Calculated properties

With hybrid DFT (HSE06), we obtain for a neutral antimony-on-selenium antisite defect (next to 3 Sb) in a sheet of BiSbSe₃ (in-plane strain ε_xx = ε_yy = +1.5%, 35 atoms per cell) (remark: doubtful) an electron affinity χ of 5.81 eV.

Calculations on trigonal Hf₃SSe₄Te (P3m1) with vdW-DF-cx yield a D(E) averaged from about 0.4 eV below to about 0.4 eV above E_F of 0.140 states/eV per atom.

With r2SCAN+D3(BJ), we obtain for sulfur-site chlorine in monoclinic Sn₂SSe₃ (P2/m) (substituted fraction x = 1/4) a substitution energy E_sub of -0.41 eV.

With GFN1-xTB (tight binding), we obtain for Sb substituting for Ge in GeSi4C5 (I-4m2) (1 in 5) a calculated largest gap near E_F of 2.001 eV and a calculated occupied-unoccupied gap of 0.000 eV.